Computed values

| Crystal | Symmetry | Case | Functional | Remark | Result |
|---|---|---|---|---|---|
| BH2 on acac-precovered Ru(10-15) (1.8 acac/nm²) | - | 1.69 nm² cell, acac: acetylacetonate | optB88-vdW//rev-vdW-DF2 | the same calculation in rev-vdW-DF2 missed its lab check on clean surfaces; the clean surface's cell may differ in width | change in adsorption energy relative to the clean surface (positive = weaker binding) -0.23 eV |
| decomposition of surface-bound N2O to surface-bound N2 and O on Ir(111) already carrying 9.7 O adatoms per nm² | - | 1.03 nm² of surface per periodic cell | harmonic transition-state theory on RPBE//rev-vdW-DF2 | the layer rearranges into a higher form than its reference, and a lower one may exist; the search may have missed a lower arrangement of the layer; the reactant is unbound in this method, so this means little | log10(k_f/s⁻¹) at 200 °C -3.5; log10(k_f/s⁻¹) at 300 °C -1.0; log10(k_f/s⁻¹) at 400 °C 0.7 |
| bare β-Ga2O3(010) | - | C atom (in C2H5; bonded to 3 H and C) of reacted ZnEt2 (split into C2H5Zn (on Ga and O) and C2H5 (on Ga)), coverage 0.73 per nm² | PBEsol ΔSCF on r2SCAN+rVV10 geometries | its lab check passed, but had no case like this; the surface is metastable, as it has a lower form; other products may be lower | binding energy E_b of the carbon 1s level with respect to the vacuum level of the surface without adsorbates (calibrated to one measured line) 290.55 eV |
| amorphous indium zinc oxide with an atomic In:Zn ratio of 2:1 | - | In atom (bonded to 5 O; to 6 O without the defect; 2.77 Å from the defect) at an O vacancy (charge +2; the missing O was bonded to 4 In and 1 Zn; nearest metals Zn at 2.3 Å, In at 2.4 Å, In at 2.4 Å, In at 2.5 Å and In at 2.8 Å) | r²SCAN | not checked against measurements; a learned potential made the glass; includes a lasting rearrangement of the glass; without the cell's charged background, about 0.2 eV higher per unit of positive charge; with the core hole its sign may differ | initial-state contribution to the In 1s binding energy shift from the average over In atoms in the defect-free film 0.03 eV; initial-state indium 1s core-electron binding energy minus that of the same atom without the defect 0.10 eV |
| single layer of MoS2, modified by S→Cl substitution at 1.4 per nm² | - | recoil ejection of Cl from the surface, topmost Cl, bonded to 3 Mo atoms of the slab, initial velocity along the outward normal, 1.40 nm² supercell, T = 0 K | r²SCAN | - | mean length of its Cl-Mo bonds to the surface before the kick 2.57 angstrom; q_Bader of the kicked Cl (before the kick) -0.50 e; average net atomic charge (Bader) per Mo atom bonded to it before the recoil is applied 1.10 e |
| Mg-substituted polar orthorhombic Hf0.5Zr0.5O2 with Mg on 6.25% of cation sites and 3.12% of the O sites vacant to compensate it | - | in-plane lattice fixed to the polar phase's (111) plane at +2% biaxial strain, most stable orientation of this phase, one Hf15Zr15Mg2O62 special quasirandom structure | r²SCAN | not checked against measurements | energy relative to the polar orthorhombic Pca2_1 film 0.5 meV per formula unit |
| Mg3CdTe4 | P-43m | interstitial Pt, an ordered alloy | DD-RSH-CAM | a lower state may be missing; this method missed its lab check on levels | emission bandwidth at room temperature for electron capture by a center of charge +1 0.35 eV |
| aqueous Si-O scission with the H3PO4/H3O⁺ pair as the etchant (Si(OH)F2-OSiH3 cluster for SiO2) | - | 1 M pre-complexed etchant, +3 explicit H2O, associative route | ωB97M-V/C-PCM//B3LYP-D4 | this method missed its lab check | product-complex free energy at 25 °C, referenced to the free reactants 51.9 kJ/mol |